- α-cristobalite SiO2(101) with a single-silanol density of 4.9 nm⁻², reaction O-AlEt2* + H → O-AlEt* + C2H6 (ligand's removal by a hydrogen atom; following O-H* + AlEt3 → O-AlEt2* + C2H6; the grafted Al is bonded to one O and one OH of the surface), 1.63 nm² cell: r2SCAN+rVV10 (remark: not checked against measurements) ΔE_ads of the pre-reaction complex (negative when bound) -0.06 eV, net energy change from isolated reactants to isolated products -1.01 eV, reaction energy from isolated reactants to adsorbed products (before desorption) -1.29 eV, energy required to desorb the gaseous product 0.29 eV
- Ga-terminated GaAs(001)/Al2O3 heterostructure, Ga atom (bonded to 1 O at 2.08 Å and 2 As at 2.62 to 2.66 Å; 0.0 Å from the defect's centre; 0.1 Å into the GaAs from the interface) at a Ga dangling bond (backed by two As and one O) (charge -1; 0.1 Å into the GaAs from the interface) in a stack: HSE06 ΔSCF (remark: atoms' shifts narrowly missed their lab check; one small model of the interface) ΔBE (Ga 2p, same atom, with defect minus without) -1.11 eV
- cristobalite-like germanium(IV) selenide [#122], Be_Ge: r2SCAN+rVV10 with HSE06 band edges + a polaron self-interaction correction (remark: a charge may not be stable) E_ZPL (electron capture, initial charge -1) 1.23 eV, d_FC (electron capture, initial charge state -1) 0.60 eV, mean phonon energy E_ph for capture of an electron by the -1 charge state 26 meV, Huang–Rhys factor S (lower bound, electron capture, q = -1) 23.3, classical ΔE_b for nonradiative electron capture at charge -1 0.17 eV, 300 K emission peak width (FWHM) for capture of a CBM electron by the -1 charge state 0.43 eV
- pristine AlN(10-10), N atom (in C10H24N3W; bonded to C and W) of reacted W(NtBu)2(NMe2)2 (split into C10H24N3W (on Al and N) and C2H6N (on Al)), coverage 0.59 per nm²: r2SCAN ΔSCF on r2SCAN+rVV10 geometries (remark: its lab check passed, but had no case like this; other products may be lower) N 1s BE (vs. E_vac of the adsorbate-free surface, one-point calibration to experiment) 403.01 eV, N 1s chemical shift referenced to the substrate's own N 1s line 1.90 eV, initial-state part of BE(N 1s) − BE(substrate N 1s) 2.36 eV, final-state relaxation term in BE(N 1s) − BE(substrate N 1s) -0.46 eV
- regular Si-Si bond + H, near the SiO2/Si0.25Ge0.75(001) interface (Si0.25Ge0.75 relaxed), 0.7 Å into the Si0.25Ge0.75 from interface 2: hybrid DFT (HSE06) (remark: one site in one model; this method missed its lab check) isotropic Si-29 hyperfine coupling constant of the atom with the largest spin density, charge state 0 -436.2 MHz
- a single Ta adatom at a B step (with a triangular microfacet) of Pt(111): RPBE (remark: the same calculation in r2SCAN+rVV10 missed its lab check on barriers; the adatom is metastable, as it's lower once it enters or rearranges the surface; the program warned about an electronic state) step-descent barrier by hopping, from the upper step edge 0.849 eV, downhill exchange barrier at the step, from the upper edge 0.087 eV, Ehrlich–Schwoebel barrier for exchange (step-descent saddle energy minus terrace saddle energy) 0.129 eV
- hydroxylated anatase TiO2(001) surface (4.7 terminal OH/nm²), N atom (in C6H18N3O3Ti; bonded to 2 C and Ti; one of 3 alike) of the adsorbed product of the step O-Ti(NMe2)3* + O3 → O-Ti(NMe2)2(NMeCH2-OOOH)* (earlier: Ti(NMe2)4 binds at O-H and loses NMe2 as HNMe2), coverage 0.78 per nm²: HSE06 ΔSCF on r2SCAN+rVV10 geometries (remark: its lab check passed, but had no case like this; the real surface's full reconstruction is left out; the product may have lower forms) N 1s BE (vs. E_vac of the adsorbate-free surface, one-point calibration to experiment) 403.35 eV
- tungstia (WO3) [#14], Bi_W: DD-RSH-CAM r_min(Bi–O), charge state q = +3 1.94 Å, Bi dopant offset from the lattice site at q = +3 0.48 Å, r_min(Bi–O), charge state q = 0 1.97 Å, Bi dopant offset from the lattice site at q = 0 0.25 Å, r_min(Bi–O), charge state q = -1 1.96 Å, Bi dopant offset from the lattice site at q = -1 0.08 Å
- the gas-phase abstraction Ni(acac)2 + NH2 → Ni(CH3C(O)CHC(CH2)O)(acac) + NH3, acac: acetylacetonate: ωB97M-V//ωB97X-D3(BJ) ratio of the Eckart tunneling-corrected to the uncorrected rate constant for the highest TS at 100 °C 9.2, ratio of the Eckart tunneling-corrected to the uncorrected rate constant for the highest TS at 200 °C 3.9, ratio of the Eckart tunneling-corrected to the uncorrected rate constant for the highest TS at 300 °C 2.5, ratio of the Eckart tunneling-corrected to the uncorrected rate constant for the highest TS at 400 °C 2
- P GB diffusion in bcc Mo (along the Σ3(111)[1-10] STGB): RPBE (remark: the same calculation in r2SCAN missed its lab check) segregation energy from the Mo lattice interior, most stable bulk site as reference (negative = stable segregation) -1.64 eV
- otherwise bare Si(001)(2×1) capped by a single Ge layer, band of the bend of GeH bonded to Ge and two Si (2 modes per cell) at the reacting site after the step SiH2* → SiH* + H* (bridging neighbouring atoms of two dimers in one row (Ge and Ge)), 2.4 nm² cell: rev-vdW-DF2 (remark: not checked against measurements; the product may have lower forms) per-cell infrared absorption intensity for light polarized normal to the surface 0.0 km/mol
- 4H-carborundum, substitutional chlorine on the carbon site complexed with substitutional vanadium on the silicon site, 4H polytype, charge +1, spin 3/2, on the quasi-cubic site of C and the quasi-cubic site of Si, about Cs symmetry, nucleus: Si with 4 C at 1.85 to 1.93 Å, 2.7 Å from the atom with the most spin, mean of 2 alike: PBEsol on HSE06 geometries spin density integrated over the atom's Voronoi cell 0.026 electrons
- the reaction Rh(CH2CHCH2)(CO)2* → Rh(CH2CHCH)(CO)2* + H* on Rh(211) precovered with 11.2 H per nm², 1.07 nm² cell: rev-vdW-DF2 (remark: this method missed its lab check on clean surfaces' barriers; the layer rearranges into a higher form than its reference, and a lower one may exist; it binds differently on the clean surface) ΔΔE_TS (covered − clean, each vs. gas phase) 1.16 eV
- rock salt AlN with Li on 8.33% of the cation sites and Ta on 8.33% of the cation sites, stress-free, one quasi-random Al40Li4Ta4N48 cell: r2SCAN+rVV10 average Bader charge of Al 2.54 e, average Bader charge of Ta 2.64 e, average Bader charge of Li 0.88 e, average Bader charge of N -2.41 e
- zinc-blende GeSi, C_i, ordered model, charge +1, 1 unpaired electron, no free-carrier scattering: PBEsol (partly with r2SCAN force constants) + T-matrix and Boltzmann transport (remark: the same calculation in r2SCAN missed its lab check on dopants that give free carriers; leaves out scattering by the defect's spin or reorientation; from a small supercell, whose images affect the defect strongly; the real, disordered material conducts heat much less well) threshold defect concentration (10% decrease in lattice thermal conductivity κ_lat, 300 K) 1.4e+18 per cm³, threshold defect concentration (50% decrease in lattice thermal conductivity κ_lat, 300 K) 3.7e+19 per cm³
- Ge4SeS3 [#2], Na_Ge, an ordered alloy, on the 2i site with 3 S neighbours at a mean 2.44 Å: hybrid DFT (HSE06) (remark: not checked against measurements) maximum stable charge state 0.00 e, lowest value of q among the stable charge states -1 e
- nickel monosilicide (NiSi) [#62], free-standing (010) slab, 3 nm thick,, 18 atomic layers, with 3.5 N atoms/nm² adsorbed in an ordered layer on the top face: DFT (r2SCAN) relaxed d_1,2 (top layer = 1) 1.629 Å, relaxed d_2,3 (top layer = 1) 1.665 Å, relaxed d_3,4 (top layer = 1) 1.667 Å
- CuAl2 [I4/mcm], interstitial O paired with Cl sitting off-centre in the Al vacancy, θ phase structure, 96-site supercell, 5.88 Å apart, sharing no host neighbours, Cl beside 3 Al, O beside 4 Al: RPBE on rescaled r2SCAN geometries (remark: not checked against measurements; the lone Cl has another site of nearly the same energy; may include binding to the vacancy beside Cl; may not be converged with the k-mesh) E_bind (> 0 attractive, < 0 repulsive) 0.056 eV
- reaction Ru(Me-amd)2(CO)2* + O* → Ru(CH3NC(CH3)NCH2)(Me-amd)(CO)2* + OH* on Ru(0001), Me-amd: N,N'-dimethylacetamidinate: rev-vdW-DF2 (remark: the barrier may be far too high, as the path may not begin at the reactant's lowest pose) ZPE correction to the forward barrier -0.14 eV
- clean W(110), ordered monolayer of the thiol C6H6S (R-SH → RS* + ½ H2, R = phenyl), 4.04 molecules per nm², 2 per cell: BEEF-vdW on rev-vdW-DF2 geometries (remark: not checked against measurements; a ring has leant over, and binds through its carbons) average reaction energy per adsorbate (uncoated surface and gas as reference, negative = favourable) -2.06 eV
- surface reaction SiClCH3(a) → SiCH3(a) + Cl(a) over Mo5Si3(110): non-spin-polarized r2SCAN+rVV10//rev-vdW-DF2 (remark: the same calculation in rev-vdW-DF2 missed its lab check; these minima needn't be the lowest) ΔE‡_fwd relative to the local minimum adjoining the TS on the reactant side 0.799 eV, reverse barrier from the local minimum just after the transition state 1.215 eV
- reaction TaCp2(NH)* → TaCp(NH)* + (Cp)* on N-terminated ε-TaN(10-11): rev-vdW-DF2 (remark: this method puts whole depositions too far uphill) reaction energy E_rxn, non-interacting separate adsorbates -0.58 eV
- the reaction Ni(CH2CHCH2)Cp(g) + 5 AlH3(N(CH3)3)(g) → NiAl3(s) + AlH2(CH2CHCH2)(g) + AlCp(g) + 5 N(CH3)3(g) + 13/2 H2(g): optB88-vdW//rev-vdW-DF2 (remark: this method missed its lab check, putting depositions too far uphill) electronic energy change of the reaction, ΔE 0.11 eV, reaction Gibbs energy at 200 °C with all gaseous species at partial pressures of 1 bar -4.69 eV, reaction Gibbs energy at 300 °C with all gaseous species at partial pressures of 1 bar -5.61 eV, reaction Gibbs energy at 400 °C with all gaseous species at partial pressures of 1 bar -6.54 eV
- amorphous In-Zn-O with In:Zn = 1:5, Zn atom (bonded to 4 O; 3.33 Å from the defect) at an O vacancy holding one H (charge +1; as H on metal; the missing O was bonded to 2 In and 1 Zn; nearest metals Zn at 2.0 Å, In at 2.1 Å, In at 2.5 Å, Zn at 2.8 Å and Zn at 3.2 Å): DFT (r2SCAN) (remark: not checked against measurements; a learned potential made the glass; without the cell's charged background, about 0.2 eV higher per unit of positive charge; with the core hole its sign may differ) initial-state contribution to the Zn 1s binding energy shift from the average over Zn atoms in the defect-free film -0.04 eV, initial-state chemical shift of the Zn 1s XPS binding energy from the same atom's defect-free value 0.03 eV
- alpha-quartz GeO2 [P3121], Cd on Ge's site: hybrid DFT (HSE06) (remark: not converged with the cell's size; the host's gap may be too narrow) transition level ε(3+/2+) measured from the VBM 1.26 eV, transition level ε(3+/2+) measured down from the CBM 4.32 eV
- SnO2 [P42/mnm], rutile-type structure, in shear on (010) along [001], other stresses relaxed: DFT (r2SCAN) strain normal to the shear plane at 21% shear strain 1.4 %, strain normal to the shear plane at 24.5% shear strain 1.6 %, strain normal to the shear plane at 28% shear strain 1.6 %, strain normal to the shear plane at 31.5% shear strain 1.7 %, strain normal to the shear plane at 35% shear strain 1.9 %, strain normal to the shear plane at 38.5% shear strain 2.4 %
- amorphous In-Ga-O with In:Ga = 2:1, In atom (bonded to 6 O at 2.12 to 2.36 Å) (the higher in coupling of 2 such), defect-free, quenched sample 3: HSE06 on r2SCAN geometries (remark: such values missed their lab check, which had only other elements; a learned potential made the glass) ¹¹⁵In quadrupole coupling C_Q (eQV_zz/h) 191 MHz
- bilayer of GaSe-type GaInS2 (S-Ga-In-S from the bottom) on SnS2 midway between AbC AbbA and AbC BccB stacking, sites lettered from the bottom, anions in capitals, strained to a common lattice: DFT (LDA) (remark: not checked against measurements) energy relative to AbC AbbA stacking 19.86 meV per unit cell, van der Waals gap (distance between facing atomic planes) 3.016 Å, out-of-plane potential difference (top minus bottom, in vacuum) -335.6 mV
- amorphous In-Ga-Zn oxide (In:Ga:Zn = 2:1:1), In atom (bonded to 6 O at 2.08 to 2.28 Å), defect-free, quenched sample 8: HSE06 on r2SCAN geometries (remark: such values missed their lab check, which had only other elements; a learned potential made the glass) ¹¹⁵In quadrupole coupling C_Q (eQV_zz/h) 111 MHz
- Ge–Si bond cleavage in GeH2F-SiH3 (a cluster model of SiGe) by HF in aqueous solution, 3 further explicit waters, etchant at 1 mol/L, direct path with no adduct: PBE0-D3(BJ)/SMD//B3LYP-D4 (remark: this method missed its lab check; ωB97M-V's barriers for Ge and SiGe are far above those from measured etch rates) overall free-energy barrier ΔG‡ (25 °C, largest climb from the reactants or any earlier minimum) 157.1 kJ/mol, log10 of the pseudo-first-order Eyring rate constant per bond in s⁻¹ at 25 °C and 1 mol/L etchant -14.7
- Ga2O3 in the amorphous phase, O atom (bonded to 3 Ga; 3.68 Å from the defect) at an O vacancy with one H 3.0 Å away (charge -1; as H on metal; the missing O was bonded to 3 Ga; the metals nearest to the vacant site are Ga at 1.0 Å, Ga at 1.8 Å, Ga at 2.5 Å, Ga at 3.0 Å and Ga at 3.2 Å): DFT (r2SCAN) (remark: not checked against measurements; a learned potential made the glass; metals trap two of the electrons; includes a lasting rearrangement of the glass; without the cell's charged background, about 0.2 eV higher per unit of positive charge; with the core hole its sign may differ) initial-state contribution to the O 1s binding energy shift from the average over O atoms in the defect-free film -0.47 eV, initial-state chemical shift of the O 1s XPS binding energy from the same atom's defect-free value -0.20 eV
- α-gallium mononitride, Cd_Ga–Cd_Ga, in its lowest form at each charge: DFT (r2SCAN) (remark: not checked against measurements) relaxation volume in charge state 0 16.2 Å³, strain derivative of the formation energy in charge state 0 under tensile biaxial strain in the (001) plane -305 meV/%, lowest slope of formation energy vs. tensile strain among defect orientations, uniaxial stress along [100], charge 0 -114 meV/%, strain sensitivity of the defect formation energy under [100] uniaxial tensile stress, signed maximum over orientations (q = 0) -80 meV/%